DFT results

| Formula | Symmetry | Method | Shear modulus (Hill average) [GPa] | Young's modulus (Hill average) [GPa] | Elastic constant C11 [GPa] | Elastic constant C12 [GPa] | Elastic constant C13 [GPa] | Elastic constant C33 [GPa] |
|---|---|---|---|---|---|---|---|---|
| YAu2Zn3 | No. 191 | SevenNet-l3i5 (machine-learned potential) | 26.25 | 72.33 | 131.6 | 77.14 | 79.08 | 155.5 |